MACE-MPA-0 (machine-learned potential) run on Al4SiGe3O14 (space group R-3m) finished: isotropic shear modulus μ (Hill approximation) = 65.17 GPa, isotropic Young's modulus in the Voigt–Reuss–Hill (VRH) scheme = 178.2 GPa, elastic constant C11 = 312.3 GPa, elastic constant C12 = 129.9 GPa, elastic constant C13 = 185.4 GPa, elastic constant C33 = 437.2 GPa
DFT-PBEsol run on AgZnGaSe3 (space group Cm) finished: isotropic shear modulus μ (Hill approximation) = 21.72 GPa, isotropic Young's modulus in the Voigt–Reuss–Hill (VRH) scheme = 58.29 GPa, VRH Poisson's ratio = 0.342, polycrystalline longitudinal sound velocity = 4.011 km/s, aggregate shear-wave velocity VS = 1.968 km/s, Debye characteristic temperature from elastic data = 229.1 K
DFT-PBEsol run on Na2CuGaF6 (space group C2/m) finished: isotropic shear modulus μ (Hill approximation) = 13.97 GPa, isotropic Young's modulus in the Voigt–Reuss–Hill (VRH) scheme = 36.98 GPa, VRH Poisson's ratio = 0.324, polycrystalline longitudinal sound velocity = 3.950 km/s, aggregate shear-wave velocity VS = 2.017 km/s
DFT-PBEsol run on Ag1 Hg2 In1 Se4 (space group No. 121) finished: isotropic shear modulus μ (Hill approximation) = 14.33 GPa, isotropic Young's modulus in the Voigt–Reuss–Hill (VRH) scheme = 39.42 GPa, elastic constant C11 = 63.61 GPa, elastic constant C12 = 47.69 GPa, elastic constant C13 = 47.48 GPa, elastic constant C33 = 62.69 GPa
rVV10 run on Br1 Cl2 I6 Sc3 (space group No. 8) finished: isotropic shear modulus μ (Hill approximation) = 3.09 GPa, isotropic Young's modulus in the Voigt–Reuss–Hill (VRH) scheme = 8.39 GPa, maximum zone-centre vibrational frequency of the computational cell = 410.7 cm⁻¹, ΔH_mix relative to ScBrI2 (Cm) and ScClI2 (Cm) = 0.142 meV atom⁻¹, VRH Poisson's ratio = 0.356
DFT-PBEsol run on Al3 As4 Ga1 In2 Sb2 (space group No. 8) finished: isotropic shear modulus μ (Hill approximation) = 29.35 GPa, isotropic Young's modulus in the Voigt–Reuss–Hill (VRH) scheme = 75.27 GPa, maximum zone-centre vibrational frequency of the computational cell = 345.8 cm⁻¹, ΔH_mix relative to In3Al3As4Sb2 (Cm) and Ga3Al3As4Sb2 (Cm) = 18.88 meV atom⁻¹, VRH Poisson's ratio = 0.282, empirical-model Hv = 4.432 GPa
PET-OMAD-S (machine-learned potential) run on As4 Be1 Mg1 Si2 (space group No. 82) finished: isotropic shear modulus μ (Hill approximation) = 36.65 GPa, isotropic Young's modulus in the Voigt–Reuss–Hill (VRH) scheme = 93.32 GPa, elastic constant C11 = 102.2 GPa, elastic constant C12 = 50.99 GPa, elastic constant C13 = 52.41 GPa, elastic constant C33 = 101.2 GPa
DFT (LDA) run on Ba1 O1 Sn1 Sr2 (space group No. 123) finished: isotropic shear modulus μ (Hill approximation) = 35.43 GPa, isotropic Young's modulus in the Voigt–Reuss–Hill (VRH) scheme = 86.22 GPa, maximum zone-centre vibrational frequency of the computational cell = 272.7 cm⁻¹, ΔH_mix relative to Ba3SnO (Pm-3m) and Sr3SnO (Pm-3m) = 25.72 meV atom⁻¹, VRH Poisson's ratio = 0.217, polycrystalline longitudinal sound velocity = 4.247 km/s
DFT (LDA) run on ZnSeO4 (zinc selenate) (space group No. 88) finished: isotropic shear modulus μ (Hill approximation) = 23.44 GPa, isotropic Young's modulus in the Voigt–Reuss–Hill (VRH) scheme = 61.95 GPa, elastic constant C11 = 170.4 GPa, elastic constant C12 = 117.8 GPa, elastic constant C13 = 58.63 GPa
DFT-PBEsol run on BeHgSn2As4 (space group I-42m) finished: isotropic shear modulus μ (Hill approximation) = 31.91 GPa, isotropic Young's modulus in the Voigt–Reuss–Hill (VRH) scheme = 81.62 GPa, elastic constant C11 = 92.21 GPa, elastic constant C12 = 46.91 GPa, elastic constant C13 = 47.18 GPa, elastic constant C33 = 86.90 GPa
PET-OMat-S (machine-learned potential) run on Hf4 Se1 Te3 (space group No. 5) finished: isotropic shear modulus μ (Hill approximation) = 56.97 GPa, isotropic Young's modulus in the Voigt–Reuss–Hill (VRH) scheme = 146.4 GPa, maximum zone-centre vibrational frequency of the computational cell = 205.3 cm⁻¹, ΔH_mix relative to HfSe (I41md) and HfTe (I41md) = 31.88 meV atom⁻¹, VRH Poisson's ratio = 0.285, polycrystalline longitudinal sound velocity = 4.195 km/s
SOGGA run on As3 Cd2 P1 Sn2 (space group No. 5) finished: isotropic shear modulus μ (Hill approximation) = 24.41 GPa, isotropic Young's modulus in the Voigt–Reuss–Hill (VRH) scheme = 64.34 GPa, VRH Poisson's ratio = 0.318, polycrystalline longitudinal sound velocity = 4.067 km/s, aggregate shear-wave velocity VS = 2.101 km/s, Debye characteristic temperature from elastic data = 233.6 K